DFT results

Si DB with Si_2O backbonding near the HfSiO4/Si(001) interface, 0.7 Å into the Si from interface 1, the upper (001) face of Si against HfSiO4, total charge -1, reaction: Si-H → H in one of that atom's back bonds by r²SCAN + harmonic transition-state theory (remark: one path at one site in one model; a carrier stays in the bands, so the reacting atoms have another charge; only H's modes are counted, with one too many at the saddle; no tunnelling; the same calculation in HSE06 missed its lab check) -> KIE (kH/kD) of the forward reaction at 125 °C 1.3, KIE (kH/kD) of the forward reaction at 400 °C 1.1
SiO2/Si0.75Ge0.25(110) strained to Si, Si dangling bond (backed by three Si, a centre of the Pb family) near the interface, 0.9 Å into the Si0.75Ge0.25 from interface 1, total charge 0, reaction: Si-H + H′2 → Si-H′ + HH′ by r²SCAN + harmonic transition-state theory (remark: one path at one site in one model; only H's modes are counted; no tunnelling; the same calculation in HSE06 missed its lab check) -> KIE (kH/kD) of the forward reaction at 125 °C 2.3, KIE (kH/kD) of the forward reaction at 400 °C 2.1, reverse H/D kinetic isotope effect at 125 °C 2.4, reverse H/D kinetic isotope effect at 400 °C 2.2
near-interface Si-O bond in nitrided SiO2 on Si(001), 0.9 Å into the amorphous SiO2 from interface 1, total charge 0, reaction: among the atoms of Si-O + H2O, a step that breaks O-H and forms Si-O and O-H by r²SCAN + harmonic transition-state theory (remark: one path at one site in one model; a more direct path may be much lower; a higher saddle may be missing; the reactants have a lower arrangement; only H's modes are counted, with one too many at the saddle; no tunnelling; not checked against measurements) -> KIE (kH/kD) of the forward reaction at 125 °C 1.1, KIE (kH/kD) of the forward reaction at 400 °C 1.1
O vacancy near the interface of monoclinic HfO2(001) on amorphous SiO2, 0.6 Å into the amorphous SiO2 from interface 2, total charge +1, reaction: H in the O vacancy → the vacancy + H on a nearby anion by r²SCAN + harmonic transition-state theory (remark: one path at one site in one model; only H's modes are counted, with one too many at the saddle; no tunnelling; not checked against measurements) -> KIE (kH/kD) of the forward reaction at 125 °C 0.7, KIE (kH/kD) of the forward reaction at 400 °C 0.8